Relaxed structures from a DFT study of these cases:
- dicobalt hexacarbonyl tert-butylacetylene adsorbed on methylated amorphous SiO2 (a model of SiOCH), with 2.8 Si-CH3 and 1.4 OH per nm²
- the reaction CCTBA → Co2(CO)5(C6H10)* + CO (CCTBA = dicobalt hexacarbonyl tert-butylacetylene) on methylated amorphous SiO2 (a model of SiOCH), with 2.8 Si-CH3 and 1.4 OH per nm²
- the reaction O-H* + CCTBA → O-Co2(CO)6(C6H10·H)* (CCTBA = dicobalt hexacarbonyl tert-butylacetylene) on methylated amorphous SiO2 (a model of SiOCH), with 2.8 Si-CH3 and 1.4 OH per nm²

They can include metastable forms and reference structures, such as a clean host or a free molecule. Learned potentials proposed many of the starting structures, and made any amorphous part.

A slab (C16Co2H30O62Si29), relaxed in r2SCAN+rVV10 with the first 34 atoms held:
139
Lattice="12.0481 0 0 -0.1842 12.0409 0 0 0 35" pbc="T T F"
H 6.495 8.504 6
H 1.397 2.37 6.221
H 5.891 4.253 6.189
H 11.44 11.547 6.236
O 0.269 11.59 6.618
O 0.771 2.226 6.933
O 8.161 3.645 7.092
H 10.634 4.226 7.212
Si 6.606 3.958 7.436
Si 6.571 8.685 7.449
Si 0.771 0.764 7.654
O 7.192 10.182 7.744
H 2.94 4.14 7.884
Si 9.444 3.98 8.027
O 5.941 2.668 8.148
O 7.549 7.546 8.092
O 5.076 8.57 8.086
O 2.237 0.405 8.21
O 6.488 5.182 8.481
O 9.145 0.083 8.704
O 11.695 0.874 8.784
O 9.067 5.368 8.81
O 3.884 10.753 8.875
O 9.703 2.679 8.951
Si 7.654 6.183 8.968
Si 7.948 10.878 9
Si 3.326 0.06 9.346
Si 10.2 1.178 9.301
Si 4.285 9.267 9.312
O 8.806 9.659 9.647
O 2.968 8.441 9.835
O 6.863 11.426 10.101
O 5.329 9.28 10.562
O 2.308 11.819 10.685
Si 3.01 4.303 9.33
O 3.021 5.898 9.466
O 4.475 1.161 9.663
Si 5.364 2.516 9.668
O 4.374 3.74 9.991
O 1.787 3.621 10.148
O 7.312 6.466 10.517
Si 2.853 7.024 10.582
O 6.539 2.64 10.8
O 10.327 1.087 10.904
Si 9.205 9.486 11.212
O 1.413 6.788 11.294
O 10.686 10.032 11.474
O 11.73 3.255 11.562
O 4.138 7.035 11.586
Si 1.302 3.32 11.668
O 9.023 7.974 11.722
Si 7.095 11.473 11.713
Si 10.47 2.324 11.939
O 9.046 3.155 11.878
Si 4.974 8.401 11.919
O 7.931 0.856 12.048
Si 7.578 2.422 12.028
Si 7.68 7.094 11.954
Si 2.009 0.301 12.13
O 8.183 10.362 12.097
O 1.985 1.933 12.185
O 0.319 11.84 12.339
O 6.415 7.97 12.517
O 1.695 4.573 12.651
O 5.868 11.278 12.749
Si 1.165 6.12 12.759
Si 11.443 10.604 12.779
O 3.988 9.253 12.873
O 8.007 5.969 13.039
O 0.288 9.355 13.279
O 2.739 11.621 13.259
O 10.756 1.796 13.426
O 11.707 6.127 13.365
O 7.053 2.767 13.523
H 9.228 3.906 13.723
O 1.94 7.172 13.744
O 10.418 11.226 13.89
Si 3.356 10.284 13.952
Si 1.14 8.477 14.346
Si 5.959 11.265 14.413
Si 10.283 0.679 14.5
O 9.174 4.277 14.614
Si 8.504 5.771 14.581
H 8.261 10.369 14.719
O 8.732 0.99 14.786
H 7.017 9.128 14.762
O 6.192 0.752 14.934
Si 7.364 1.879 14.892
Si 11.306 6.482 14.944
O 2.267 9.504 14.881
O 9.716 6.806 14.962
O 4.521 10.734 14.954
O 1.688 1.982 15.132
C 7.257 10.147 15.069
H 6.226 5.478 15.43
O 0.065 7.86 15.384
C 7.105 6.045 15.736
H 6.836 7.103 15.729
H 11.454 4.166 15.774
O 11.038 0.85 15.917
H 11.902 0.445 16.022
H 0.896 5.087 16.072
C 11.852 5.136 16.073
C 2.092 2.227 16.175
H 7.246 10.186 16.161
C 7.262 2.782 16.48
H 6.36 3.392 16.539
H 1.603 11.462 16.595
H 8.129 3.408 16.671
H 4.913 1.071 16.829
H 7.35 5.777 16.765
O 3.869 5.21 17.141
H 11.536 5.339 17.099
H 7.199 2.029 17.27
C 3.432 4.182 17.388
H 3.769 10.373 17.438
C 4.227 1.311 17.628
C 1.222 11.367 17.615
H 0.765 10.38 17.711
H 0.639 0.08 17.804
Co 2.752 2.578 17.75
C 3.256 0.777 18.382
C 3.364 10.374 18.45
H 2.867 9.416 18.623
C 2.358 11.519 18.638
C 1.276 2.846 18.717
H 4.189 10.457 19.16
O 0.316 2.996 19.319
C 5.495 3.367 19.343
O 6.195 4.268 19.29
Co 4.4 1.961 19.452
C 1.762 11.475 20.044
C 5.527 0.786 20.09
H 1.267 0.271 20.212
H 1.201 10.549 20.181
O 6.273 0.024 20.502
H 2.547 11.512 20.801
C 3.379 2.284 20.877
O 2.711 2.495 21.779

A slab (C16Co2H30O62Si29), relaxed in r2SCAN+rVV10 with the first 34 atoms held:
139
Lattice="12.0481 0 0 -0.1842 12.0409 0 0 0 35" pbc="T T F"
H 6.495 8.504 6
H 1.397 2.37 6.221
H 5.891 4.253 6.189
H 11.44 11.547 6.236
O 0.269 11.59 6.618
O 0.771 2.226 6.933
O 8.161 3.645 7.092
H 10.634 4.226 7.212
Si 6.606 3.958 7.436
Si 6.571 8.685 7.449
Si 0.771 0.764 7.654
O 7.192 10.182 7.744
H 2.94 4.14 7.884
Si 9.444 3.98 8.027
O 5.941 2.668 8.148
O 7.549 7.546 8.092
O 5.076 8.57 8.086
O 2.237 0.405 8.21
O 6.488 5.182 8.481
O 9.145 0.083 8.704
O 11.695 0.874 8.784
O 9.067 5.368 8.81
O 3.884 10.753 8.875
O 9.703 2.679 8.951
Si 7.654 6.183 8.968
Si 7.948 10.878 9
Si 3.326 0.06 9.346
Si 10.2 1.178 9.301
Si 4.285 9.267 9.312
O 8.806 9.659 9.647
O 2.968 8.441 9.835
O 6.863 11.426 10.101
O 5.329 9.28 10.562
O 2.308 11.819 10.685
Si 3.012 4.299 9.33
O 3.009 5.894 9.468
O 4.472 1.164 9.662
Si 5.365 2.515 9.67
O 4.381 3.745 9.989
O 1.798 3.601 10.15
O 7.313 6.463 10.519
Si 2.85 7.024 10.581
O 6.532 2.627 10.812
O 10.322 1.086 10.903
Si 9.206 9.484 11.211
O 1.408 6.793 11.293
O 11.724 3.261 11.544
O 10.684 10.036 11.469
O 4.138 7.03 11.58
Si 1.296 3.317 11.666
O 9.024 7.971 11.721
Si 7.092 11.465 11.716
Si 10.461 2.335 11.924
O 9.035 3.158 11.861
Si 4.973 8.398 11.916
Si 7.574 2.416 12.039
Si 7.681 7.092 11.955
Si 2.01 0.299 12.132
O 7.924 0.848 12.071
O 8.184 10.357 12.095
O 1.967 1.932 12.211
O 0.322 11.833 12.341
O 6.413 7.964 12.516
O 1.684 4.575 12.644
O 5.865 11.249 12.744
Si 1.159 6.122 12.756
Si 11.435 10.605 12.778
O 3.975 9.246 12.861
O 8.014 5.969 13.042
O 0.267 9.347 13.276
O 2.751 11.628 13.257
O 10.744 1.815 13.413
O 11.702 6.13 13.367
O 7.079 2.772 13.542
O 1.935 7.173 13.742
H 9.21 3.885 13.76
Si 3.362 10.285 13.944
O 10.401 11.235 13.876
Si 1.136 8.48 14.336
Si 5.968 11.245 14.412
Si 10.308 0.688 14.49
O 9.184 4.286 14.639
Si 8.507 5.776 14.585
H 7.06 9.117 14.744
H 8.281 10.38 14.716
O 6.215 0.733 14.906
O 8.772 1.024 14.853
Si 7.365 1.871 14.913
Si 11.307 6.488 14.946
O 2.257 9.515 14.86
O 4.533 10.704 14.949
O 9.716 6.812 14.971
C 7.28 10.137 15.061
H 6.235 5.462 15.441
O 0.065 7.867 15.384
H 11.484 4.175 15.743
C 7.103 6.054 15.734
H 6.815 7.107 15.703
O 11.25 0.771 15.803
H 0.897 5.115 16.117
C 11.853 5.144 16.078
H 7.262 10.172 16.153
H 11.077 1.471 16.438
H 1.399 11.264 16.419
C 7.212 2.768 16.502
H 6.293 3.352 16.545
H 8.06 3.413 16.714
H 7.358 5.811 16.766
H 11.492 5.32 17.094
H 10.719 10.254 17.211
H 7.142 2.004 17.281
O 3.12 7.872 17.313
O 3.811 2.271 17.525
C 1.526 11.202 17.486
C 3.018 8.884 17.836
H 0.146 8.284 17.861
O 5.472 11.552 17.873
C 3.075 1.591 18.074
C 4.454 11.114 18.157
C 10.565 10.471 18.269
O 11.576 2.131 18.445
H 10.382 11.541 18.376
C 0.456 1.478 18.627
H 9.673 9.94 18.61
Co 2.884 10.43 18.647
C 0.943 10.752 18.604
Co 1.884 0.519 18.867
C -0.063 8.517 18.906
C 11.776 10.026 19.104
H 11.076 7.987 19.201
H 0.761 8.152 19.522
C 3.076 9.931 20.348
C 2.092 0.655 20.629
C 11.526 10.315 20.584
H 11.317 11.375 20.744
H 10.667 9.74 20.936
H 0.342 10.041 21.192
O 3.178 9.581 21.431
O 2.221 0.728 21.762

A slab (C16Co2H30O62Si29), relaxed in r2SCAN+rVV10 with the first 34 atoms held:
139
Lattice="12.0481 0 0 -0.1842 12.0409 0 0 0 35" pbc="T T F"
H 6.495 8.504 6
H 1.397 2.37 6.221
H 5.891 4.253 6.189
H 11.44 11.547 6.236
O 0.269 11.59 6.618
O 0.771 2.226 6.933
O 8.161 3.645 7.092
H 10.634 4.226 7.212
Si 6.606 3.958 7.436
Si 6.571 8.685 7.449
Si 0.771 0.764 7.654
O 7.192 10.182 7.744
H 2.94 4.14 7.884
Si 9.444 3.98 8.027
O 5.941 2.668 8.148
O 7.549 7.546 8.092
O 5.076 8.57 8.086
O 2.237 0.405 8.21
O 6.488 5.182 8.481
O 9.145 0.083 8.704
O 11.695 0.874 8.784
O 9.067 5.368 8.81
O 3.884 10.753 8.875
O 9.703 2.679 8.951
Si 7.654 6.183 8.968
Si 7.948 10.878 9
Si 3.326 0.06 9.346
Si 10.2 1.178 9.301
Si 4.285 9.267 9.312
O 8.806 9.659 9.647
O 2.968 8.441 9.835
O 6.863 11.426 10.101
O 5.329 9.28 10.562
O 2.308 11.819 10.685
Si 3.012 4.297 9.331
O 3.005 5.892 9.47
O 4.473 1.164 9.662
Si 5.367 2.515 9.672
O 4.381 3.745 9.99
O 1.797 3.598 10.15
O 7.305 6.463 10.516
Si 2.847 7.024 10.581
O 6.534 2.628 10.815
O 10.325 1.088 10.904
Si 9.201 9.479 11.212
O 1.407 6.798 11.296
O 11.723 3.259 11.548
O 10.681 10.021 11.479
O 4.135 7.03 11.582
Si 1.294 3.316 11.667
O 9.017 7.966 11.719
Si 7.094 11.468 11.713
Si 10.465 2.329 11.935
O 9.039 3.154 11.877
Si 4.969 8.398 11.914
Si 7.577 2.411 12.044
Si 7.674 7.089 11.952
Si 1.998 0.298 12.128
O 7.935 0.846 12.06
O 8.177 10.352 12.097
O 1.965 1.93 12.211
O 0.309 11.834 12.325
O 6.407 7.963 12.516
O 1.686 4.575 12.642
O 5.863 11.269 12.741
Si 1.159 6.12 12.757
Si 11.438 10.601 12.78
O 3.974 9.25 12.86
O 7.999 5.964 13.038
O 0.296 9.359 13.275
O 2.726 11.619 13.259
O 10.762 1.807 13.421
O 11.7 6.131 13.362
O 7.074 2.75 13.548
H 9.209 3.893 13.746
O 1.937 7.165 13.749
Si 3.352 10.285 13.941
O 10.413 11.221 13.892
Si 1.14 8.477 14.341
Si 5.971 11.245 14.406
Si 10.328 0.686 14.506
O 9.177 4.288 14.627
Si 8.5 5.776 14.58
H 7.056 9.1 14.638
H 8.272 10.365 14.739
O 8.781 1.003 14.829
O 6.235 0.718 14.94
Si 7.386 1.859 14.922
Si 11.297 6.486 14.94
O 2.278 9.492 14.88
O 4.527 10.718 14.938
O 9.708 6.818 14.955
C 7.26 10.097 15.031
H 6.225 5.475 15.428
O 0.06 7.865 15.378
C 7.097 6.055 15.732
H 6.823 7.113 15.714
O 11.225 0.882 15.833
H 11.473 4.168 15.754
H 0.875 5.119 16.136
C 11.831 5.144 16.079
H 7.208 10.057 16.121
H 11.669 0.122 16.216
C 7.247 2.771 16.503
H 6.327 3.356 16.545
H 4.265 9.186 16.648
H 8.098 3.417 16.697
H 7.349 5.798 16.761
H 11.455 5.328 17.088
O 0.618 10.735 17.173
H 7.19 2.017 17.291
H 3.341 6.397 17.313
H 1.196 7.731 17.681
C 4.061 9.272 17.701
O 4.36 1.093 17.768
C 1.588 10.649 17.78
C 3.924 0.108 18.146
O 7.018 11.631 18.344
C 3.42 6.244 18.391
H 2.908 5.313 18.648
H 4.474 6.131 18.647
C 1.305 7.531 18.749
Co 3.059 10.597 18.712
C 6.304 10.817 18.713
C 3.495 8.674 18.754
H 0.796 6.591 18.973
O 7 7.278 19.067
C 6.277 8.162 19.137
C 2.781 7.416 19.155
H 0.809 8.329 19.304
Co 5.197 9.531 19.259
C 2.403 10.837 20.353
C 2.875 7.175 20.66
H 2.304 6.284 20.932
H 3.91 7.023 20.969
C 5.077 9.67 21.032
H 2.471 8.021 21.22
O 1.961 10.963 21.399
O 4.991 9.759 22.168

A slab (C16Co2H30O62Si29), relaxed in r2SCAN+rVV10 with the first 34 atoms held:
139
Lattice="12.0481 0 0 -0.1842 12.0409 0 0 0 35" pbc="T T F"
H 6.495 8.504 6
H 1.397 2.37 6.221
H 5.891 4.253 6.189
H 11.44 11.547 6.236
O 0.269 11.59 6.618
O 0.771 2.226 6.933
O 8.161 3.645 7.092
H 10.634 4.226 7.212
Si 6.606 3.958 7.436
Si 6.571 8.685 7.449
Si 0.771 0.764 7.654
O 7.192 10.182 7.744
H 2.94 4.14 7.884
Si 9.444 3.98 8.027
O 5.941 2.668 8.148
O 7.549 7.546 8.092
O 5.076 8.57 8.086
O 2.237 0.405 8.21
O 6.488 5.182 8.481
O 9.145 0.083 8.704
O 11.695 0.874 8.784
O 9.067 5.368 8.81
O 3.884 10.753 8.875
O 9.703 2.679 8.951
Si 7.654 6.183 8.968
Si 7.948 10.878 9
Si 3.326 0.06 9.346
Si 10.2 1.178 9.301
Si 4.285 9.267 9.312
O 8.806 9.659 9.647
O 2.968 8.441 9.835
O 6.863 11.426 10.101
O 5.329 9.28 10.562
O 2.308 11.819 10.685
Si 3.015 4.299 9.33
O 3.009 5.894 9.469
O 4.472 1.164 9.662
Si 5.366 2.515 9.671
O 4.383 3.747 9.989
O 1.801 3.598 10.146
O 7.306 6.463 10.517
Si 2.847 7.024 10.581
O 6.529 2.626 10.819
O 10.326 1.09 10.902
Si 9.199 9.479 11.213
O 1.406 6.794 11.293
O 11.724 3.27 11.533
O 10.677 10.028 11.481
O 4.134 7.032 11.584
Si 1.296 3.319 11.662
O 9.017 7.966 11.72
Si 7.094 11.469 11.715
Si 10.462 2.344 11.916
O 9.035 3.163 11.857
Si 4.969 8.4 11.916
Si 7.579 2.412 12.041
Si 7.673 7.089 11.954
Si 2.001 0.3 12.128
O 7.94 0.847 12.057
O 8.175 10.351 12.098
O 1.963 1.932 12.208
O 0.31 11.838 12.325
O 6.408 7.966 12.517
O 1.689 4.574 12.64
O 5.868 11.275 12.75
Si 1.16 6.119 12.756
Si 11.439 10.605 12.78
O 3.976 9.253 12.861
O 7.993 5.962 13.04
O 0.295 9.36 13.269
O 2.729 11.623 13.261
O 10.752 1.827 13.403
O 11.704 6.126 13.365
O 7.091 2.745 13.552
H 9.229 3.898 13.747
O 1.939 7.168 13.742
Si 3.355 10.286 13.946
O 10.421 11.232 13.897
Si 1.142 8.476 14.333
Si 5.97 11.245 14.416
Si 10.341 0.706 14.488
O 9.181 4.288 14.629
Si 8.502 5.777 14.58
H 7.048 9.102 14.707
H 8.272 10.366 14.74
O 8.79 0.98 14.836
Si 7.401 1.849 14.92
Si 11.296 6.49 14.941
O 9.708 6.823 14.942
O 2.267 9.503 14.876
O 4.525 10.722 14.944
O 6.236 0.722 14.95
C 7.263 10.113 15.058
O 0.055 7.875 15.369
H 6.243 5.449 15.469
C 7.112 6.047 15.747
H 6.818 7.099 15.72
O 11.306 0.979 15.751
H 11.463 4.184 15.797
H 0.877 5.13 16.135
C 11.833 5.164 16.095
H 7.228 10.115 16.15
H 0.782 10.912 16.348
H 11.422 0.329 16.453
C 7.286 2.75 16.513
H 6.367 3.332 16.582
H 3.428 0.5 16.685
H 8.137 3.398 16.698
H 7.389 5.811 16.775
H 11.476 5.37 17.107
H 7.252 1.986 17.295
O 2.52 7.553 17.411
H 3.986 10.218 17.396
C 0.83 10.886 17.426
C 3.481 0.835 17.722
H 4.479 1.247 17.892
H 2.755 1.635 17.871
C 1.838 8.314 17.923
O 10.297 8.082 18.095
O 9.095 11.253 18.159
C 11.278 8.608 18.352
C 4.088 10.606 18.409
C 1.682 11.154 18.425
O 0.234 2.531 18.537
H 5.093 11.025 18.513
C 10.187 11.418 18.457
C 0.165 1.395 18.647
Co 0.764 9.444 18.721
C 3.053 11.707 18.69
Co -0.156 11.704 18.903
H 3.986 9.784 19.12
C 3.374 0.139 20.136
H 4.394 0.484 20.32
H 2.693 0.966 20.345
C 1.191 9.088 20.416
C -0.122 11.724 20.68
H 2.974 11.371 20.837
O 1.501 8.855 21.491
O -0.094 11.738 21.821

A slab (C16Co2H30O62Si29), relaxed in r2SCAN+rVV10 with the first 34 atoms held:
139
Lattice="12.0481 0 0 -0.1842 12.0409 0 0 0 35" pbc="T T F"
H 6.495 8.504 6
H 1.397 2.37 6.221
H 5.891 4.253 6.189
H 11.44 11.547 6.236
O 0.269 11.59 6.618
O 0.771 2.226 6.933
O 8.161 3.645 7.092
H 10.634 4.226 7.212
Si 6.606 3.958 7.436
Si 6.571 8.685 7.449
Si 0.771 0.764 7.654
O 7.192 10.182 7.744
H 2.94 4.14 7.884
Si 9.444 3.98 8.027
O 5.941 2.668 8.148
O 7.549 7.546 8.092
O 5.076 8.57 8.086
O 2.237 0.405 8.21
O 6.488 5.182 8.481
O 9.145 0.083 8.704
O 11.695 0.874 8.784
O 9.067 5.368 8.81
O 3.884 10.753 8.875
O 9.703 2.679 8.951
Si 7.654 6.183 8.968
Si 7.948 10.878 9
Si 3.326 0.06 9.346
Si 10.2 1.178 9.301
Si 4.285 9.267 9.312
O 8.806 9.659 9.647
O 2.968 8.441 9.835
O 6.863 11.426 10.101
O 5.329 9.28 10.562
O 2.308 11.819 10.685
Si 3.014 4.298 9.33
O 3.01 5.893 9.467
O 4.472 1.164 9.662
Si 5.366 2.515 9.67
O 4.382 3.745 9.99
O 1.8 3.6 10.149
O 7.311 6.461 10.518
Si 2.849 7.023 10.58
O 6.533 2.624 10.812
O 10.324 1.088 10.903
Si 9.203 9.483 11.212
O 1.407 6.792 11.29
O 11.725 3.263 11.542
O 10.68 10.035 11.475
O 4.137 7.03 11.58
Si 1.297 3.317 11.665
O 9.024 7.969 11.719
Si 7.091 11.466 11.716
Si 10.462 2.338 11.924
O 9.035 3.159 11.863
Si 4.974 8.396 11.915
Si 7.576 2.413 12.039
Si 7.682 7.089 11.954
Si 2.005 0.298 12.131
O 7.931 0.846 12.069
O 8.176 10.351 12.096
O 1.966 1.931 12.211
O 0.316 11.836 12.338
O 6.413 7.961 12.515
O 1.685 4.575 12.643
O 5.863 11.263 12.746
Si 1.158 6.122 12.754
Si 11.431 10.609 12.783
O 3.982 9.246 12.863
O 8.013 5.965 13.04
O 0.27 9.355 13.281
O 2.741 11.622 13.258
O 10.748 1.822 13.414
O 11.701 6.13 13.365
O 7.077 2.765 13.541
O 1.935 7.175 13.737
H 9.207 3.888 13.755
Si 3.363 10.283 13.943
O 10.395 11.239 13.878
Si 1.133 8.48 14.336
Si 5.969 11.246 14.414
Si 10.317 0.693 14.493
O 9.175 4.283 14.636
Si 8.506 5.778 14.584
H 7.062 9.113 14.696
H 8.279 10.38 14.725
O 6.224 0.73 14.922
O 8.781 1.032 14.857
Si 7.372 1.872 14.915
Si 11.307 6.486 14.946
O 2.266 9.504 14.864
O 4.528 10.716 14.95
O 9.717 6.81 14.966
C 7.274 10.124 15.049
H 6.236 5.462 15.445
O 0.069 7.861 15.384
H 11.449 4.176 15.745
C 7.1 6.062 15.731
H 6.81 7.114 15.686
O 11.271 0.773 15.798
H 0.892 5.073 16.086
C 11.849 5.135 16.07
H 7.244 10.125 16.141
H 11.253 1.577 16.323
H 2 11.36 16.439
C 7.207 2.782 16.497
H 6.261 3.323 16.547
H 8.024 3.471 16.686
H 7.357 5.837 16.766
H 3.645 8.783 16.896
H 11.517 5.32 17.094
H 7.197 2.028 17.288
O 3.248 2.924 17.445
C 2.145 11.348 17.505
H 1.228 8.319 17.698
C 3.965 8.697 17.934
O 10.763 10.191 17.904
O 5.992 11.697 17.943
C 3.327 1.912 17.971
H 4.213 7.653 18.142
H 4.872 9.288 18.065
C 4.909 11.933 18.23
O 0.04 2.31 18.31
C 11.635 10.785 18.342
C 2.455 10.557 18.54
C 0.464 1.285 18.607
Co 3.468 0.297 18.722
C 1.633 8.242 18.708
H 1.926 7.204 18.883
C 2.855 9.154 18.894
Co 0.927 11.723 18.975
H 0.844 8.497 19.418
C 3.35 9.063 20.336
C 3.741 0.511 20.464
H 4.239 9.681 20.483
H 3.611 8.03 20.576
C 0.761 11.447 20.733
H 2.585 9.391 21.041
O 3.902 0.642 21.588
O 0.629 11.26 21.852

A slab (C16Co2H30O62Si29), relaxed in r2SCAN+rVV10 with the first 34 atoms held:
139
Lattice="12.0481 0 0 -0.1842 12.0409 0 0 0 35" pbc="T T F"
H 6.495 8.504 6
H 1.397 2.37 6.221
H 5.891 4.253 6.189
H 11.44 11.547 6.236
O 0.269 11.59 6.618
O 0.771 2.226 6.933
O 8.161 3.645 7.092
H 10.634 4.226 7.212
Si 6.606 3.958 7.436
Si 6.571 8.685 7.449
Si 0.771 0.764 7.654
O 7.192 10.182 7.744
H 2.94 4.14 7.884
Si 9.444 3.98 8.027
O 5.941 2.668 8.148
O 7.549 7.546 8.092
O 5.076 8.57 8.086
O 2.237 0.405 8.21
O 6.488 5.182 8.481
O 9.145 0.083 8.704
O 11.695 0.874 8.784
O 9.067 5.368 8.81
O 3.884 10.753 8.875
O 9.703 2.679 8.951
Si 7.654 6.183 8.968
Si 7.948 10.878 9
Si 3.326 0.06 9.346
Si 10.2 1.178 9.301
Si 4.285 9.267 9.312
O 8.806 9.659 9.647
O 2.968 8.441 9.835
O 6.863 11.426 10.101
O 5.329 9.28 10.562
O 2.308 11.819 10.685
Si 3.013 4.296 9.332
O 3.008 5.891 9.471
O 4.474 1.163 9.662
Si 5.368 2.514 9.671
O 4.382 3.744 9.99
O 1.798 3.598 10.151
O 7.3 6.465 10.514
Si 2.849 7.024 10.581
O 6.536 2.626 10.812
O 10.324 1.085 10.904
Si 9.201 9.477 11.212
O 1.409 6.799 11.295
O 11.723 3.256 11.548
O 10.684 10.012 11.48
O 4.136 7.031 11.583
Si 1.294 3.315 11.667
O 9.015 7.964 11.718
Si 7.096 11.467 11.713
Si 10.466 2.324 11.937
O 9.042 3.151 11.878
Si 4.968 8.4 11.916
Si 7.578 2.41 12.042
Si 7.669 7.09 11.951
Si 1.995 0.296 12.127
O 7.936 0.846 12.061
O 8.179 10.351 12.097
O 1.963 1.928 12.213
O 0.303 11.833 12.32
O 6.407 7.967 12.518
O 1.681 4.575 12.643
O 5.865 11.268 12.741
Si 1.154 6.121 12.754
Si 11.438 10.597 12.78
O 3.974 9.25 12.863
O 7.991 5.96 13.031
O 11.691 6.138 13.347
O 0.301 9.362 13.282
O 2.715 11.613 13.261
O 10.765 1.802 13.423
O 7.073 2.753 13.543
H 9.2 3.896 13.731
O 1.932 7.16 13.752
Si 3.347 10.281 13.945
O 10.41 11.217 13.889
Si 1.137 8.472 14.35
Si 5.967 11.254 14.405
Si 10.328 0.68 14.506
O 9.165 4.283 14.616
Si 8.49 5.772 14.573
H 7.04 9.104 14.696
H 8.264 10.364 14.744
O 8.783 1.007 14.832
O 6.235 0.726 14.935
Si 7.388 1.866 14.92
Si 11.287 6.482 14.928
O 9.697 6.814 14.948
O 2.28 9.483 14.887
O 4.522 10.73 14.934
C 7.252 10.113 15.053
H 6.213 5.472 15.413
O 0.048 7.858 15.376
H 11.414 4.159 15.718
C 7.084 6.051 15.722
H 6.813 7.109 15.704
O 11.224 0.862 15.837
C 11.816 5.118 16.041
H 0.859 5.055 16.056
H 7.207 10.111 16.145
H 11.684 0.103 16.203
C 7.249 2.782 16.497
H 6.329 3.366 16.537
H 4.588 9.227 16.649
H 8.1 3.429 16.688
H 7.333 5.793 16.751
H 2.465 7.07 17.048
H 11.483 5.304 17.064
H 7.194 2.033 17.289
O 0.76 10.673 17.267
O 4.432 1.103 17.607
C 4.361 9.309 17.698
C 1.765 10.59 17.817
C 4.062 0.11 18.032
C 2.027 7.135 18.047
H 1.266 7.917 18.036
H 4.651 6.246 18.091
H 1.534 6.187 18.269
O 7.131 11.896 18.581
C 3.79 8.693 18.738
Co 3.282 10.595 18.679
O 7.451 7.575 18.842
C 6.466 11.011 18.867
C 6.647 8.367 19.026
C 4.144 6.277 19.058
C 3.106 7.41 19.102
H 3.644 5.319 19.215
Co 5.447 9.613 19.284
H 4.894 6.403 19.841
C 2.694 10.895 20.335
C 2.472 7.476 20.489
H 1.695 8.241 20.526
H 2.014 6.516 20.736
C 5.303 9.583 21.062
H 3.216 7.703 21.254
O 2.32 11.075 21.399
O 5.212 9.551 22.2

A slab (C16Co2H30O62Si29), relaxed in r2SCAN+rVV10 with the first 34 atoms held:
139
Lattice="12.0481 0 0 -0.1842 12.0409 0 0 0 35" pbc="T T F"
H 6.495 8.504 6
H 1.397 2.37 6.221
H 5.891 4.253 6.189
H 11.44 11.547 6.236
O 0.269 11.59 6.618
O 0.771 2.226 6.933
O 8.161 3.645 7.092
H 10.634 4.226 7.212
Si 6.606 3.958 7.436
Si 6.571 8.685 7.449
Si 0.771 0.764 7.654
O 7.192 10.182 7.744
H 2.94 4.14 7.884
Si 9.444 3.98 8.027
O 5.941 2.668 8.148
O 7.549 7.546 8.092
O 5.076 8.57 8.086
O 2.237 0.405 8.21
O 6.488 5.182 8.481
O 9.145 0.083 8.704
O 11.695 0.874 8.784
O 9.067 5.368 8.81
O 3.884 10.753 8.875
O 9.703 2.679 8.951
Si 7.654 6.183 8.968
Si 7.948 10.878 9.001
Si 3.326 0.06 9.347
Si 10.2 1.178 9.301
Si 4.285 9.267 9.312
O 8.806 9.659 9.647
O 2.968 8.441 9.835
O 6.863 11.426 10.101
O 5.329 9.28 10.562
O 2.308 11.819 10.685
Si 3.019 4.295 9.331
O 3.026 5.891 9.46
O 4.474 1.161 9.661
Si 5.37 2.51 9.67
O 4.385 3.739 9.993
O 1.8 3.607 10.154
O 7.299 6.464 10.514
Si 2.855 7.02 10.57
O 6.543 2.611 10.804
O 10.328 1.086 10.905
Si 9.193 9.479 11.216
O 1.409 6.789 11.272
O 10.663 10.038 11.496
O 11.729 3.251 11.554
O 4.135 7.028 11.581
Si 1.297 3.316 11.669
O 9.016 7.961 11.719
Si 7.091 11.468 11.713
Si 10.466 2.322 11.945
O 9.044 3.153 11.861
Si 7.671 7.086 11.949
Si 4.969 8.396 11.913
Si 7.589 2.405 12.031
Si 1.99 0.298 12.127
O 7.944 0.838 12.074
O 8.149 10.331 12.098
O 1.974 1.932 12.211
O 0.298 11.849 12.332
O 6.405 7.96 12.52
O 1.687 4.58 12.644
Si 1.158 6.126 12.735
O 5.847 11.281 12.729
Si 11.396 10.642 12.805
O 3.972 9.246 12.859
O 7.989 5.95 13.028
O 11.695 6.138 13.328
O 0.246 9.393 13.319
O 2.718 11.616 13.259
O 10.735 1.832 13.442
O 7.073 2.756 13.525
O 1.917 7.188 13.724
H 9.216 3.87 13.835
Si 3.347 10.28 13.937
O 10.356 11.273 13.887
Si 1.121 8.49 14.337
Si 5.959 11.262 14.39
Si 10.353 0.734 14.589
Si 8.476 5.793 14.575
O 9.096 4.285 14.699
H 7.103 9.141 14.657
H 8.274 10.449 14.756
O 6.228 0.734 14.925
O 8.787 1.075 14.929
Si 7.368 1.892 14.917
Si 11.294 6.481 14.903
O 9.71 6.814 14.907
O 2.265 9.499 14.876
O 4.522 10.726 14.929
C 7.267 10.151 15.035
H 6.172 5.692 15.419
O 0.054 7.852 15.381
H 11.432 4.156 15.693
C 7.098 6.176 15.729
H 6.931 7.255 15.729
O 11.32 0.851 15.826
C 11.816 5.121 16.023
H 0.859 5.072 16.065
H 7.188 10.129 16.125
H 6.225 3.583 16.229
H 1.689 0.04 16.314
H -0.125 10.531 16.342
C 7.039 2.885 16.427
H 3.814 0.802 16.58
H 7.902 3.443 16.778
H 7.323 5.878 16.754
H 11.461 5.305 17.04
H 3.459 10.349 17.001
O 9.36 8.661 17.061
H 6.707 2.209 17.214
C 0.17 10.903 17.319
C 1.27 11.767 17.335
C 3.555 1.003 17.621
C 10.05 9.36 17.631
H 3.039 1.964 17.672
Co 11.559 0.614 17.755
C 9.825 0.873 17.983
C 0.277 2.2 18.049
C 3.294 10.588 18.048
O 8.711 1.019 18.171
H 4.486 1.094 18.184
C 2.519 11.912 18.212
O 0.755 3.185 18.36
H 2.763 9.76 18.516
H 4.269 10.688 18.532
Co 11.034 10.409 18.75
C 11.63 0.128 19.549
C 0.199 9.42 19.536
C 2.516 0.135 19.703
H 2.041 1.097 19.895
O 0.943 8.715 20.038
C 9.735 10.327 19.975
H 3.503 0.159 20.17
H 1.762 11.398 20.208
O 11.634 0.557 20.635
O 8.917 10.271 20.765
